Calculations on the reaction Ru(EtCp)2 → C14H17Ru* + H* (by C-H scission; Ru(EtCp)2 = bis(ethylcyclopentadienyl)ruthenium) at a full inhibitor layer of (dimethylamino)trimethylsilane (bound by SiMe3(NMe2) → SiC5H14N* + ½ H2; 2.0 per nm²) on bare W(110) surface (supercell area 1.48 nm², p_gas = 10 Pa) with transition-state theory on r2SCAN+rVV10 (remark: not checked against measurements; the inhibitors move aside, over an unknown barrier; with estimated vibrations) yield an activation energy for reaction out of the adsorbed state from the Arrhenius equation at 250 °C of 1.17 eV, a log10(A / s⁻¹) for the reaction from the adsorbed state at 250 °C of 12.6, a log10(k/s⁻¹) from the adsorbed state at 250 °C of 1.4, a common logarithm of the rate coefficient for the reverse process (per second) at 250 °C of -1.6 and a log10 of the reaction probability per surface collision at 250 °C of -11.7.

With LAK on r2SCAN geometries, we obtain for a Zn atom (with a share of the trapped electrons; neighbours O at 1.94, 2.01 and 2.03 Å; nearest metal In at 2.53 Å; 4.33 Å from the defect) at interstitial H (charge -1; as a hydroxyl; nearest metals Zn at 2.6 Å, In at 2.7 Å, In at 2.7 Å, Zn at 2.9 Å and In at 2.9 Å) in amorphous In-Ga-Zn-O (In:Ga:Zn = 2:1:2) (remark: such values missed their lab check; a learned potential made the glass; it may ionize in a larger cell; metals trap two of the electrons, and in HSE06 such forms are almost never as stable as charge +1) a C_Q(⁶⁷Zn) of 16.3 MHz and a η (EFG) of 0.48.

With optB88-vdW//rev-vdW-DF2, we obtain for the reaction Ta(CH3)* + H* → Ta* + CH4* on Al-terminated Al3Ta(110) (remark: this method puts whole depositions too far uphill) an energy of reaction with all species adsorbed separately of -0.06 eV.

With HSE06-D3//r2SCAN+rVV10, we obtain for Mo(NMe2)4 adsorbed on amorphous Si3N4 with 4.3 NH2 and 4.3 NH per nm² (non-dissociative adsorption, θ = 0.86 nm⁻²) (remark: not checked against measurements; partly dissociated, with a bond stretched by over 18%; one small patch, and a learned potential made the glass; the surface is metastable, as it has a lower form; a bond of the surface opens) an adsorbate binding energy Eb (more negative = stronger binding) of -1.24 eV.

With ωB97M(2)//PBE0-D3(BJ), we obtain for the gas-phase reaction SiF3N(CH3)2 → SiF3NCH3 + CH3 a ΔrH(298 K) of 379.4 kJ/mol.

Calculations on a Zn atom (bonded to 5 O at 1.94 to 2.21 Å) in amorphous In-Ga-Zn oxide (In:Ga:Zn = 1:1:4) (defect-free, quenched sample 3) with LAK on r2SCAN geometries (remark: such values missed their lab check; a learned potential made the glass) yield a C_Q(⁶⁷Zn) of 18.6 MHz.

Calculations on C2/m β-Ga2O3 as a free-standing (100) film of 6 cation layers (indexing cell 12.2 × 3.0 × 5.8 Å, biaxial strain: +2%, adsorbates: none) with one-shot HSE06 on r2SCAN+rVV10 orbitals and geometries (remark: this method missed its lab check; the k-mesh can miss a band edge) yield an ionization energy from the bulk VBM averaged over both surfaces of 8.09 eV.

With a collision-limit estimate on ωB97M-V//PBE0-D3(BJ), we obtain for the gas-phase reaction GaH2Cl → GaHCl + H (remark: not checked against measurements) an upper-limit estimate of log10(k∞ / s⁻¹) at T = 200 °C of -19.2, an upper-limit estimate of log10(k∞ / s⁻¹) at T = 300 °C of -12.9 and an upper-limit estimate of log10(k∞ / s⁻¹) at T = 400 °C of -8.4.

With r²SCAN, we obtain for β-Ga2O3:W (C2/m) with [W] = 1.6×10²¹ cm⁻³ (4.17% of the Ga sites) (periodic neutral impurity centers of C1h symmetry, 6 O in the first coordination shell, pristine r2SCAN lattice vectors, non-SOC calculation) (remark: not checked against measurements; dopant states pin the Fermi level, so the carrier count is an estimate) a valence-band shift ΔEv relative to the undoped crystal, aligned at the host cores of -0.050 eV, a VBM spectral weight of 98 %, a tungsten character of the valence band edge of 0.1 %, a valence band edge spin splitting (minority minus majority) of 0.017 eV, a dopant-induced CB edge shift (host-core reference) of 0.104 eV and a CBM spectral weight of 80 %.

Calculations on RuO4 adsorbed on a full inhibitor layer of hexafluoroacetylacetone (enol) (bound by Hhfac → C5HO2F6* + ½ H2; 2.5 per nm²), less one molecule per cell, on bare Ru(0001) surface (supercell area 1.57 nm², p_gas = 10 Pa) with transition-state theory on optB88-vdW//r2SCAN+rVV10 (remark: not checked against measurements; with estimated vibrations) yield a log10 of the fractional coverage of physisorbed or chemisorbed intact molecules in equilibrium with the gas at 250 °C, not counting reactions of 0.0.

With r2SCAN+rVV10, we obtain for a C atom (in C4H13N2OZr; bonded to 3 H and N; one of 4 alike) of the adsorbed product of the step O-Zr(NMe2)3* + H2O → O-Zr(NMe2)2(OH)* + HNMe2 (earlier: Zr(NMe2)4 binds at O-H and loses NMe2 as HNMe2) on hydroxylated monoclinic ZrO2(-111), with 4.5 bridging OH per nm² (coverage 0.75 per nm²) (remark: the product may have lower forms) a smallest bond length d(C–H) of 1.09 Å, a largest bond length d(C–H) of 1.10 Å, a d_C-N of 1.46 Å and a vertical position with respect to the top non-H surface atom prior to adsorption of 1.7 Å.

With r²SCAN, we obtain for V on Ir's site at the coherent twin boundary on (111) in Ir [Fm-3m] (remark: this method missed its lab check; the reference site may not be converged) a change in fault energy per 1% of sites, estimated for a dilute random solid solution of -9.9 mJ/m².

Calculations on the Σ13 (111) twist grain boundary in fcc Rh with RPBE (remark: the same calculation in r2SCAN missed its lab check) yield a σGB (grain boundary energy) of 0.600 J/m².

Calculations on a Hf atom (in Cl3Hf; bonded to 3 Cl, and to 2 O of the surface) of the adsorbed product of the step O-H* + HfCl4 → O-HfCl3* + HCl on hydroxylated rutile SnO2(110), with 4.7 terminal OH and 4.7 bridging OH per nm² (adsorbed at a surface density of 0.78 × 10¹⁴ per cm²) with r2SCAN ΔSCF on r2SCAN+rVV10 geometries (remark: its lab check passed, but had no case like this; its calibration, in a metal, may not carry over; the product may have lower forms; less sure for a transition metal in a compound) yield an EB(Hf 4f7/2) (adsorbate-free surface E_vac = 0, calibrated to one experimental line) of 21.99 eV.

Calculations on the protonolysis reaction WCl6(g) + N2H4(g) → W(NH2NH)Cl5(g) + HCl(g) with PBE0-D3(BJ)//ωB97X-D3(BJ) (remark: the same calculation in ωB97M-V missed its lab check on activation energies) yield an enthalpy barrier at 298 K with respect to the free reactants on the singlet potential energy surface of 37.3 kJ/mol.

With CCSD(T)//ωB97X-D3(BJ), we obtain for the polar dissociation of an isolated AlCl(NH2)2 molecule to Al(NH2)2⁺ and Cl⁻ by electron impact (remark: not checked against measurements) a 0 K thermochemical limit for the reaction of 8.37 eV.